[LAK ΔSCF on r²SCAN geometries] InGaZnO4 in the amorphous state, Zn atom (neighbours O at 1.92, 1.94, 1.97 and 2.01 Å; nearest metal Zn at 2.72 Å), melt-quench model no. 3, without defects (remark: not checked against measurements; a learned potential made the glass): ΔBE(Zn 2p) relative to the Zn mean in the defect-free film = 0.21 eV
[r²SCAN+rVV10//rev-vdW-DF2] the reaction Ti(NH2)F2* + H* → Ti(NH2)F* + HF* on N/Ti-terminated TiN(100) (remark: the same calculation in rev-vdW-DF2 missed its lab check; freeing the products takes more than this barrier; a reactant or product has no intact minimum): energy barrier measured from the isolated adsorbed reactants = 1.89 eV
[DFT-r2SCAN] α-aluminum(III) oxide (space group R-3c, rhombohedral), bismuth substitutional on aluminum, charge -2 (remark: such values missed their lab check): initial-state O 1s core-level binding-energy shift relative to the perfect crystal, averaged over 3 atoms 2.2 Å from the defect center = -1.09 eV, initial-state O 1s core-level binding-energy shift relative to the perfect crystal, averaged over 3 atoms 2.8 Å from the defect center = -1.73 eV, initial-state O 1s core-level binding-energy shift relative to the perfect crystal, averaged over 3 atoms 3.0 Å from the defect center = -0.76 eV, O 1s XPS binding energy shift from the pristine host (initial-state approximation, one atom 4.2 Å away from the defect center) = -0.98 eV
[ωB97M-V/SMD//B3LYP-D4] Si–N bond cleavage in the silicon nitride cluster model Si(OH)3-N(SiH3)2 by F⁻ with NH4⁺ in aqueous solution, associative mechanism, 3 additional explicit waters, preformed etchant complex at 1 mol/L (remark: this method missed its lab check): ΔE_el(separated reactants → product complex) = -61.8 kJ mol⁻¹
[B2GP-PLYP-D3(BJ)//ωB97X-D3(BJ)] the gas-phase dissociative ionization e⁻ + InMe(OH)2 → In(OH)2⁺ + CH3 + 2 e⁻ (remark: not checked against measurements): thermochemical threshold E_th(0 K) = 10.31 eV
[DFT-HSE06] tetragonal (P42/nmc) HfO2 with Y on 6.25% of the cation sites and Nb on 6.25% of the cation sites, stress-free, one quasi-random Hf28Y2Nb2O64 cell (remark: the same calculation in r2SCAN+rVV10 missed its lab check; the tetragonal cell is distorted, and is tetragonal only on average; the cell is held, and may deform if free): one third of the trace of the static dielectric tensor at fixed strain = 41.8, lowest eigenvalue of the clamped static dielectric tensor = 21.1, intermediate principal static dielectric constant (strain-clamped) = 43.8, maximum principal value of the clamped static dielectric tensor (constant strain) = 60.5
[transition-state theory on r²SCAN+rVV10] Mo(110) (clean surface), reaction Ru(chd)(CO)3 → Ru(CO)3* + chd* (Ru(chd)(CO)3 = tricarbonyl(1,3-cyclohexadiene)ruthenium), 1.12 nm² supercell, gas pressure 10 Pa (remark: this method missed its lab check on sticking probabilities; crowded by its periodic images; from a constrained structure, not a true saddle; with estimated vibrations): log10 of the net turnover frequency in s⁻¹ at 150 °C, neglecting competing reactions = 1.9, log10 of the net turnover frequency in s⁻¹ at 250 °C, neglecting competing reactions = 3.8, log10 of the net turnover frequency in s⁻¹ at 350 °C, neglecting competing reactions = 4.1, log10 of the net turnover frequency in s⁻¹ at 450 °C, neglecting competing reactions = 3.9
[ωB97M-V/SMD//B3LYP-D4] Ge-Si bond breaking by HCl(aq) in SiGe modeled as a Ge(SiH3)(OH)2-SiH3 cluster, microsolvated by 3 additional H2O, c(preassociated etchant) = 1 mol/L, direct path without an adduct (remark: this method missed its lab check): ΔE_el(separated reactants → reactant complex) = -53.8 kJ mol⁻¹, electronic energy of the first transition state relative to the separated reactants (Ge-Cl forms and Ge-Si breaks) = 89.6 kJ/mol, electronic energy of the post-cleavage intermediate (new group on the central atom) minus the sum of the electronic energies of the isolated reactants = 88.6 kJ mol⁻¹, second-step (2 H transfers) transition-state electronic energy relative to the reactants at infinite separation = 97.5 kJ mol⁻¹, ΔE_el(separated reactants → product complex) = -69.0 kJ mol⁻¹
[r²SCAN-D4//ωB97X-D3(BJ)] the gas-phase ion-pair formation e⁻ + GaEt → Ga⁺ + C2H5⁻ + e⁻ (remark: not checked against measurements): thermochemical threshold E_th(0 K) = 8.81 eV
[r²SCAN+rVV10] a-HfO2 (6.7 OH/nm²), reaction O-H* + MoO2Cl2 → O-MoO2Cl* + HCl at a full inhibitor layer of acetylacetone (enol) (bound by Hacac + OH* → C5H7O2* + H2O; 3.3 per nm²), supercell area of 1.19 nm² (remark: not checked against measurements; from a constrained structure, not a true saddle; one patch of a glass that a learned potential made): transition-state energy referenced to the reactants at infinite separation = 0.18 eV, activation barrier relative to the adsorbed state = 0.85 eV, increase in TS energy caused by the inhibitor, relative to the uninhibited surface, each at its best site = 1.29 eV
[rev-vdW-DF2] Ir substitutional at the Mo site of freestanding single-layer 2H-MoTe2 (remark: a lower bound, as the guest's own compounds aren't counted; not checked against measurements): E_f (q = 0, Mo-rich, μ_Ir = μ(fcc Ir)) = 1.71 eV, E_f (q = 0, Te-rich, μ_Ir = μ(fcc Ir)) = 1.18 eV
[DFT (LDA)] wurtzite GaN with B on 8.33% of the cation sites, (0001) film at +2% biaxial strain, one quasi-random Ga44B4N48 cell (remark: not checked against measurements): kt2 (electromechanical coupling) = 2.4 %
[transition-state theory on r²SCAN+rVV10] clean wurtzite ZnO(10-10) surface, etch step CHF3(g) → CHF2 (on 1 O) + F (on 2 Zn) (CHF3 breaking its C-F bond), in-plane cell area of 1.34 nm² (remark: not checked against measurements; a lower path may exist): common logarithm of the rate in s⁻¹ per empty site for crossing the barrier from the gas at 1 Torr and 25 °C = -23.5, common logarithm of the rate in s⁻¹ per empty site for crossing the barrier from the gas at 1 Torr and 250 °C = -12.5, common logarithm of the rate in s⁻¹ per empty site for crossing the barrier from the gas at 1 Torr and 600 °C = -6.5, base-10 logarithm of the first-order rate constant in s⁻¹ for reaction of the adsorbed reactant at 25 °C = -22.5, base-10 logarithm of the first-order rate constant in s⁻¹ for reaction of the adsorbed reactant at 250 °C = -7.5, base-10 logarithm of the first-order rate constant in s⁻¹ for reaction of the adsorbed reactant at 600 °C = 0.6
[rev-vdW-DF2] atomic N adsorbed on Ni-terminated δ-Ni2Si(100) (axes b < a < c), A = 1.05 nm² (remark: not checked against measurements; the surface itself rearranges; may be far too high, as forms that rebuild the surface were set aside): ΔE_f per adsorbate at 7.6 nm^-2 vs. N2(g), mean = 0.36 eV, ΔE_f per adsorbate at 9.6 nm^-2 vs. N2(g), mean = 0.44 eV
[r²SCAN with HSE06 band edges] cuprite Cu2O, Y_Cu, atoms exchanged with reservoirs of the pure elements (remark: not converged with the cell's size; not checked against measurements): formation energy with the Fermi level at midgap = -3.33 eV, thermodynamically stable charge state at E_F = E_VBM + E_g/2 = 2 e
[LAK on r²SCAN+rVV10 geometries] 2H-WS2 (P63/mmc) with Ta on 4.17% of the W sites (7.7×10²⁰ cm⁻³), bulk layered crystal, periodic array of neutral dopants, at the undoped r2SCAN+rVV10 lattice, no spin-orbit coupling (remark: not checked against measurements): Fermi level penetration into the valence band (rigid bands of the pure host, same hole density) = 0.437 eV, density of states at the Fermi energy for a rigid-band model of the pristine host with equal hole density = 3e+21 per eV per cm³
[scalar-relativistic ωB97M-V] single gas-phase pair of neutral Rh and Re atoms, lowest-energy state found, with respect to the isolated atoms (remark: not checked against measurements; lacks spin-orbit coupling, which matters here): energy relative to the separated atoms at R = 1.8 Å = 1.431 eV, energy relative to the separated atoms at R = 2 Å = -1.157 eV, energy relative to the separated atoms at R = 2.2 Å = -1.815 eV
[transition-state theory on RPBE//r²SCAN+rVV10] clean GaAs(001)-c(4×4)β, reaction Zn(CH3)2(g) → ZnCH3* + CH3* (dissociative adsorption) at the two atoms of one dimer (bare As and bare As), the dimer is the middle one of its block, 1.28 nm² cell (remark: r2SCAN+rVV10 missed its lab check on barriers; other bonds change too): lg(r/s⁻¹) per free surface site, gas → TS, 1 Torr, 400 °C = -9.5, lg(r/s⁻¹) per free surface site, gas → TS, 1 Torr, 550 °C = -7.3, lg(r/s⁻¹) per free surface site, gas → TS, 1 Torr, 700 °C = -5.8
[DFT-PBEsol] RuAl (space group Pm-3m, cubic), step along [010] on the Al-terminated (100) surface, single-height step on vicinal (301) with 8.9 Å wide terraces, no reconstruction, PBEsol lowest-energy edge at midpoint chemical potentials, minimum coordination number 6 at Al, 0.5 extra Al atoms per repeat unit with respect to the bulk and terraces, average for Al sites with coordination number 9 within 3.09 Å: outward displacement from the bulk position normal to the vicinal surface = -0.18 angstrom, mean signed deviation of bond lengths from their bulk values = -2.3 %
[r²SCAN+rVV10] Si(111):H (1 H per top Si), etch step (*Si)SiH3 + H(g) → *Si• + SiH4(g) (H• breaking the last Si-Si back bond), in-plane cell area of 1.15 nm² (remark: its k-points omit Γ, so the gap may be too wide): highest occupied level of the slab relative to the vacuum level before reaction = -5.05 eV, lowest unoccupied orbital energy of the initial slab on the absolute vacuum scale = -3.62 eV, E_HOMO of the reacted slab (E_vac = 0, any gas product removed) = -5.06 eV, E_LUMO of the reacted slab (E_vac = 0, any gas product removed) = -3.96 eV
[LDA on r²SCAN+rVV10 geometries] a shorted capacitor of tetragonal (P4mm) PbTiO3 (001) between TiN(001) electrodes, 17 cation planes thick, ending in PbO, rock-salt TiN strained to fit the film, abrupt single-domain model (remark: the same calculation in HSE06 missed its lab check; the electrode is strained by up to 8.1%; carriers spilled into the film in r2SCAN+rVV10, so barriers and fields reflect a pinned band edge, not the interface): conduction-band offset from the electrode Fermi level (P away from the interface) = -0.13 eV, n-type SBH (polarization into the interface) = -0.08 eV, hole Schottky barrier height with polarization pointing away from the interface = 1.76 eV, hole barrier height for polarization directed toward the interface = 1.71 eV
[r²SCAN ΔSCF on r²SCAN+rVV10 geometries] bare Ru(0001) slab, Ru atom (in C5H5Ru; bonded to 5 C, and to 3 Ru of the surface) of the adsorbed product of the step RuCp2 → Ru(C5H5)* + C5H5*, adsorbate coverage of 0.99 per nm² (remark: not checked against measurements; the product may have lower forms; less sure for a transition metal in a compound): core-level Ru 3d5/2 binding-energy shift (relative to Ru bonded to 10 C in gaseous RuCp2, after adding the adsorbate-free surface's work function) = -0.91 eV, initial-state part of the Ru 3d5/2 shift (relative to Ru bonded to 10 C in gaseous RuCp2, after adding the adsorbate-free surface's work function) = 2.31 eV, final-state (screening) part of the Ru 3d5/2 shift (relative to Ru bonded to 10 C in gaseous RuCp2, after adding the adsorbate-free surface's work function) = -3.22 eV
[ωB97M-V//ωB97X-D3(BJ)] gaseous Co(EtCp)H, name: (ethylcyclopentadienyl)hydridocobalt (remark: spin-contaminated): energy of the optimised, rearranged cation relative to the vertically ionised molecule = -1.05 eV
[r²SCAN+rVV10] GeH4 on 2×1-reconstructed Si0.5Ge0.5(100) with both atoms of each dimer capped by one Cl, 0.82 intact molecules per nm² (remark: one random arrangement of the alloy): energy cost of deforming the surface to its adsorbed geometry = 0.00 eV, molecular deformation energy on adsorption = 0.00 eV, interaction term of the adsorption energy, with adsorbate and surface in their deformed geometries = -0.14 eV, change in nonlocal dispersion energy on adsorption = -0.10 eV, zero-point energy change upon adsorption (ΔZPE) = 0.02 eV, harmonic wavenumber of the highest-frequency adsorbate mode = 2176 cm-1